Calculated properties

Crystal; Space group; Case; Method; Remark; Result
Cd₄S₃Se; Pm, monoclinic; [100]–[001] shear strain: +4.5%; Stillinger-Weber (force field); -; "energy relative to the unstrained structure 6.003 meV atom⁻¹; shearing stress 1.646 GPa"
delafossite CuInO2; R-3m; +1.5% shear strain between [1-100] and [11-20]; r²SCAN; -; "energy relative to the unstrained structure 0.523 meV atom⁻¹; shearing stress 0.818 GPa"
Rb₂LiCdF₆; Fm3̄m, cubic; (001) plane strained biaxially by -1%; PET-MAD-S 1.6 (machine-learned potential); -; "energy relative to the unstrained structure 0.599 meV atom⁻¹; average in-plane normal stress (+ tensile, − compressive) -0.610 GPa"
GaAl2P3; Cc; +1% uniaxial strain along [100]; LDA; -; "energy relative to the unstrained structure 0.786 meV atom⁻¹; tension-positive uniaxial stress 1.304 GPa"
ZrTaMo4; Cmmm; +1.2% shear strain between [010] and [001]; EAM (force field); -; "energy relative to the unstrained structure 0.742 meV atom⁻¹; shearing stress 1.183 GPa"
TiNbMo₁₄; Cmmm, orthorhombic; [001] axis strained uniaxially by +3%; r²SCAN; doubtful; energy relative to the unstrained structure 11.69 meV atom⁻¹
Cd₃In; Pm3̄m, cubic; (001) plane strained biaxially by +0.8%; WC; doubtful; energy relative to the unstrained structure 0.814 meV atom⁻¹
BaSiO3; P212121; -3.6% biaxial strain in the (100) plane, other dimensions held; PBEsol; -; "energy relative to the unstrained structure 19.88 meV atom⁻¹; average in-plane normal stress (+ tensile, − compressive) -5.687 GPa"
Si₇Ge₂Sn₅; R3m, rhombohedral; (101̄0) plane strained biaxially by -0.8%; PET-OMat-S (machine-learned potential); -; "energy relative to the unstrained structure 1.360 meV atom⁻¹; average in-plane normal stress (+ tensile, − compressive) -1.026 GPa"
TiMoCo₆; P6̄m2, hexagonal; (0001) plane strained biaxially by -3%; r²SCAN; doubtful; energy relative to the unstrained structure 38.69 meV atom⁻¹
Ru7Pt; Fmm2; +2% uniaxial strain along [010], other dimensions held; PET-MAD-S 1.6 (machine-learned potential); -; "energy relative to the unstrained structure 8.904 meV atom⁻¹; tension-positive uniaxial stress 10.08 GPa"
LiAg₂TaSe₄; I4̄, tetragonal; [100] axis strained uniaxially by -4.5%; SG4; -; "energy relative to the unstrained structure 3.485 meV atom⁻¹; tension-positive uniaxial stress -0.932 GPa"
W₃MoO₁₂; Pmm2, orthorhombic; (010) plane strained biaxially by +1%; r²SCAN; -; "energy relative to the unstrained structure 1.715 meV atom⁻¹; average in-plane normal stress (+ tensile, − compressive) 2.203 GPa"
CoPt5Zn4; P4/mmm; +0.5% biaxial strain in the (001) plane; SevenNet-0 (machine-learned potential); -; "energy relative to the unstrained structure 0.313 meV atom⁻¹; average in-plane normal stress (+ tensile, − compressive) 0.652 GPa"
AuCu; Pm3̄m, cubic; (001) plane strained biaxially by -1.2%; r²SCAN; doubtful: the k-mesh, or the interpolation on it, may be too coarse; energy relative to the unstrained structure -2.208 meV atom⁻¹
Sc₄TiCd₅; P4/mmm, tetragonal; (110) plane strained biaxially by -0.5%; r²SCAN; doubtful; "energy relative to the unstrained structure 0.544 meV atom⁻¹; average in-plane normal stress (+ tensile, − compressive) -0.865 GPa"
AgF2H; R-3m; +2% biaxial strain in the (0001) plane, other dimensions held; LDA; -; "energy relative to the unstrained structure 3.666 meV atom⁻¹; average in-plane normal stress (+ tensile, − compressive) 2.112 GPa"
PtAuAg₂; R3̄m, rhombohedral; [0001] axis strained uniaxially by +1.2%; PET-MAD-S 1.6 (machine-learned potential); -; "energy relative to the unstrained structure 1.028 meV atom⁻¹; tension-positive uniaxial stress 1.671 GPa"
AgIn₃As₂Te₂; P4̄m2, tetragonal; [001]–[100] shear strain: +2.25%; PBEsol; -; "energy relative to the unstrained structure 1.167 meV atom⁻¹; shearing stress 0.551 GPa"
rock-salt GaTe; Fm-3m; +1% uniaxial strain along [110]; PET-OMat-S (machine-learned potential); -; "energy relative to the unstrained structure 0.216 meV atom⁻¹; tension-positive uniaxial stress 0.287 GPa"
Rh₆CoNiAl₈; I4/mmm, tetragonal; +3% biaxial strain in (001), no Poisson relaxation; PET-MAD-S 1.6 (machine-learned potential); -; "energy relative to the unstrained structure 27.70 meV atom⁻¹; average in-plane normal stress (+ tensile, − compressive) 10.86 GPa"
Nb₃VO₈; Pmmm, orthorhombic; [100] axis strained uniaxially by -2.4%; PBEsol; doubtful; "energy relative to the unstrained structure 4.389 meV atom⁻¹; tension-positive uniaxial stress -5.504 GPa"
Fe₅Co₂Ni; Cmm2, orthorhombic; [100] axis strained uniaxially by +2%; EAM (force field); -; "energy relative to the unstrained structure 1.073 meV atom⁻¹; tension-positive uniaxial stress 1.519 GPa"
YNiGe₂; Cmcm, orthorhombic; (010) plane strained biaxially by +2%; PET-OMAD-S (machine-learned potential); -; "energy relative to the unstrained structure 4.764 meV atom⁻¹; average in-plane normal stress (+ tensile, − compressive) 2.197 GPa"